Calculated properties

DFT-r2SCAN gives Os₂NiU (space group P4/mmm) a net moment of 0.0 μB/atom.

DFT-r2SCAN predicts that InMoHf₂ (space group P4/mmm) has a shear modulus of 61 GPa and a Young's modulus of 158 GPa.

DFT-r2SCAN predicts that Ru₃Ta (space group Pm3̄m) has a density of 13.86 g/cm³, an energy above competing phases of 66 meV/atom, a cohesive energy of 6.89 eV/atom and a states at Fermi level of 1.02 per eV per atom.

r2SCAN+rVV10 gives MgMnO3 (space group R-3) a volume of 10 Å³/atom.

DFT-r2SCAN gives BaBi3Fe3TiO12 (space group P1) a net moment of 0.0 μB/atom.

DFT-r2SCAN gives Co4Ga3Pb (space group R-3m) a net moment of 0.0 μB/atom.

DFT-r2SCAN gives WCrO₄ (space group Cmmm) a largest atomic moment of 2.36 μB, a magnetisation of 0.00 T and a lead of parallel spins over the best other order of -40 meV per magnetic atom.

r2SCAN+rVV10 gives the (202̄1) SbTe₂ surface (space group P3̄m1) a surface energy of 0.3 J/m2.

DFT-HSE06 gives CdRb₂SiSe₄ (space group I4̄2m) a theoretical band gap of 3.4 eV.

DFT-r2SCAN gives a neutral missing Zn atom (VZn) in Zn₃Au₆Sr₂ (space group R3̄c) a change of the net moment by a vacancy of 0.00 μB.

r2SCAN+U predicts that Ti₁₁Fe₁₇O₄₂ (space group P1) has a largest atomic moment of 3.97 μB, a magnetisation of 0.70 T and a lead of parallel spins over the best other order of -55 meV per magnetic atom.

DFT-r2SCAN predicts that the (010) Cd₂IrCe surface (space group Cmcm) has an adsorption energy of whole N2 in r2SCAN of -0.29 eV.